Computed values

transition-state theory on rev-vdW-DF2//r²SCAN+rVV10 (no better than guessing on published processes) gives the initial uptake of MoO2Cl2 with no inhibitor on bare cobalt(0001) versus amorphous HfO2, OH coverage 6.7 nm⁻² (10 Pa precursor partial pressure) (remark: this method missed its lab check on sticking probabilities; first steps on ideal surfaces, not a film's selectivity; one patch of a glass that a learned potential made; the limits are for a further step that takes 1 s or no time; this approach missed its lab check on selectivity; uptake on Co(0001) may be too high) a lower limit of log_10[R_uptake(Co(0001))/R_uptake(HfO2)] at 550 °C of -1.1 and an upper limit of log10(R_Co(0001)/R_HfO2) for uptake at 550 °C of 0.4.